Simulation summary

| Formula | Symmetry | Theory | Bulk elastic modulus [GPa] | experimental value |
|---|---|---|---|---|
| Ti4SiN3 | P6_3/mmc, hexagonal | DFT (r2SCAN) | 232 | - |
| intermetallic Li6Cd3In | P2_1/m, monoclinic | DFT (r2SCAN) | 31 | - |
| L12 Ni3Sn | Pm-3m, cubic | DFT (r2SCAN) | 187 | - |
| PbIn2O5 | Pnma | DFT (r2SCAN) | 137 | - |
| magnesium cadmium tin phosphide (MgCdSn2P4) | I-4, tetragonal | r2SCAN+rVV10 | 66 | - |
| Y2AsS | R-3m, rhombohedral | DFT (r2SCAN) | 88 | - |
| TiP-type HfAs | P63/mmc | r2SCAN+rVV10 | 139 | - |
| BaMn2Fe4O11 | Cc | r2SCAN+U | 167 | - |
| rock-salt BaSe | Fm-3m | r2SCAN+rVV10 | 41 | bulk modulus = 43 GPa (high-pressure x-ray diffraction) |
| BiCo2BP2O10 | P2_1/m, monoclinic | r2SCAN+U | 117 | - |
| SrSeO4 | P2_1/c, monoclinic | r2SCAN+rVV10 | 66 | - |
| scandium iridium telluride (Sc7Ir2Te2) | Imm2, orthorhombic | DFT-PBEsol | 88 | - |
| barium aluminum germanide (Ba3Al2Ge3) | P-62m, hexagonal | DFT (r2SCAN) | 36 | - |
| calcium niobium vanadium oxide (CaNb4VO12) | P1, triclinic | r2SCAN+U | 110 | - |
| yttrium manganese sulfide (Y4MnS7) | Cm, monoclinic | DFT (r2SCAN) | 77 | - |
| Li4Ni3Fe(PO4)4 | Pm, monoclinic | r2SCAN+U | 108 | - |
| sodium beryllium arsenide (NaBeAs) | P6_3/mmc, hexagonal | DFT (r2SCAN) | 48 | - |
| Ag3NSeO3 | R3c, rhombohedral | r2SCAN+rVV10 | 65 | - |
| Sc5GeTe4 | I4/m, tetragonal | r2SCAN+rVV10 | 69 | - |
| scandium osmium germanide (Sc4Os7Ge6) | Im-3m, cubic | DFT-PBEsol | 206 | - |
| Sr2CoO4 | I4/mmm | DFT (r2SCAN) | 130 | - |
| ordered Bi2Se2.5S0.5 | C2/m, monoclinic | r2SCAN+rVV10 | 34 | - |
| AsTeSe2 | P1, triclinic | DFT (r2SCAN) | 5 | - |
| calcium gallium sulfide (CaGa2S4) | R-3m, rhombohedral | r2SCAN+rVV10 | 40 | - |
| strontium iridium oxide (Sr3IrO6) | P2_1/c, monoclinic | DFT (r2SCAN) | 115 | - |
| intermetallic NbMo | Cmmm, orthorhombic | DFT (r2SCAN) | 224 | - |
| Hf3SiN2 | P6_3/mmc, hexagonal | DFT (r2SCAN) | 214 | - |
| intermetallic MnGaAl2 | I4/mmm, tetragonal | DFT (r2SCAN) | 86 | - |
| iron nickel hydride (Fe3Ni4H) | I4mm, tetragonal | DFT (r2SCAN) | 197 | - |
| defect chalcopyrite ZnIn2Te4 | - | DFT (r2SCAN) | 28 | - |
| intermetallic Pt7Cu5 | Pmm2, orthorhombic | r2SCAN+rVV10 | 233 | - |
| yttrium magnesium sulfide (Y4MgS7) | Cm, monoclinic | r2SCAN+rVV10 | 79 | - |